Simulation summary

At the HSE06 hybrid DFT level, the Cs(NH₃)OH (001) surface (P2₁/c) (H (out of CsH₂) termination above O, O, H, CsH (out of CsH₂), H, N, H, 2 H, Cs, H, N, N, H, Cs, 2 H, H, N, H and CsH₂, from the bulk band edges) shows a VBM depth below vacuum of 5.77 eV.
According to HSE06 hybrid DFT, the YBi(AsO₄)₂ (100) surface (I4̄m2) (2 O termination above YBiAs₂O₄, from the bulk band edges) has a VBM depth below vacuum of 7.90 eV.
At the HSE06 hybrid DFT level, the (001) surface of Ba(N3)Cl (P21/m) (ending in N over 2 N, from the bulk band edges) shows a VBM depth below vacuum of 6.81 eV.
According to HSE06 hybrid DFT, the (101̄7) facet of barium borate (BaB₂O₄) (R3̄c) (O termination above O (out of BO), B, BaO₂, B (out of BO) and 2 O, from the bulk band edges) has a VBM depth below vacuum of 7.61 eV.
At the HSE06 hybrid DFT level, the Cu₄HfTe₄ (001) surface (I4̄2m) (Cu termination above 2 Te, from the bulk band edges) shows a VBM depth below vacuum of 4.54 eV.
At the HSE06 hybrid DFT level, the CdInPS (011̄8) surface (R3m) (CdInPS termination above CdInPS, from the bulk band edges) shows a VBM depth below vacuum of 5.83 eV.
At the r2SCAN meta-GGA level, the (31-1) surface of CaN (C2/m) (ending in Ca over CaN2, from the bulk band edges) shows a VBM depth below vacuum of 2.67 eV.
According to r2SCAN meta-GGA, the (110) facet of tin niobate (SnNb₂O₆) (C2/c) (O termination above Sn, a half-occupied layer of O, Nb, 2 O and O, from the bulk band edges) has a VBM depth below vacuum of 5.75 eV.
At the HSE06 hybrid DFT level, the (001) facet of rhenium(VI) oxytetrafluoride (ReOF₄) (C2/c) (O termination above F and ReF₂, from the bulk band edges) shows a VBM depth below vacuum of 7.97 eV.
At the r²SCAN+rVV10 level, the chalcopyrite MgSnAs₂ (101) surface (a half-occupied layer of As termination above Mg, As and Sn, from the bulk band edges) shows a VBM depth below vacuum of 4.78 eV.
According to HSE06 hybrid DFT, the (101) surface of C3H8Cl5N2NaO2Os (P-1) (ending in H over O, from the bulk band edges) has a VBM depth below vacuum of 6.45 eV.
According to HSE06 hybrid DFT, the ZnInAsTe (011̄8) surface (R3m) (ZnTe termination above InAs, from the bulk band edges) has a VBM depth below vacuum of 5.59 eV.
At the HSE06 hybrid DFT level, the Bi₄(P₂Se₆)₃ (1̄11) surface (P1̄) (6 Se termination above Se, from the bulk band edges) shows a VBM depth below vacuum of 6.19 eV.
At the HSE06 hybrid DFT level, the (010) facet of ferruccite (sodium fluoroborate) (2 F termination above NaB, from the bulk band edges) shows a VBM depth below vacuum of 11.11 eV.
According to HSE06 hybrid DFT, the BaAu₂GeS₄ (001) surface (C222₁) (a half-occupied layer of Ba termination above S, from the bulk band edges) has a VBM depth below vacuum of 4.11 eV.
According to HSE06 hybrid DFT, the SnSe₅ (001) surface (C2/m) (Se termination above Se and Se, from the bulk band edges) has a VBM depth below vacuum of 5.81 eV.
At the r2SCAN meta-GGA level, the La₄Zr₃O₁₂ (031) surface (P1̄) (La₄Zr₃O₁₂ termination above La₄Zr₃O₁₂, from the bulk band edges) shows a VBM depth below vacuum of 5.30 eV.
At the r2SCAN meta-GGA level, the MgTiIrAl (110) surface (F4̄3m) (MgTiIrAl termination above MgTiIrAl, from the bulk band edges) shows a VBM depth below vacuum of 4.24 eV.
At the r2SCAN meta-GGA level, the Ca₂RhNbO₆ (010) surface (P2₁/c) (2 O termination above Ca, from the bulk band edges) shows a VBM depth below vacuum of 5.37 eV.
At the HSE06 hybrid DFT level, the (010) facet of antimony(III) phosphate (SbPO₄) (P2₁/m) (O termination above SbPO₂, from the bulk band edges) shows a VBM depth below vacuum of 8.82 eV.
According to r²SCAN+U, the (100) surface of GeVO4 (Cmmm) (ending in O over GeVO2, from the bulk band edges) has a VBM depth below vacuum of 6.85 eV.
According to HSE06 hybrid DFT, the (101) surface of LaCuOTe (P4/nmm) (ending in Te over CuO, from the bulk band edges) has a VBM depth below vacuum of 4.86 eV.
At the HSE06 hybrid DFT level, the (101) surface of AgGaTeS (I212121) (ending in Te over Ga, from the bulk band edges) shows a VBM depth below vacuum of 5.83 eV.
At the HSE06 hybrid DFT level, the (100) facet of anatase (titania) (TiO₂ termination above TiO₂, from the bulk band edges) shows a VBM depth below vacuum of 8.25 eV. Measurements on TiO2 (anatase, I41/amd) find an ionisation energy of 7.3 eV (valence band maximum relative to vacuum).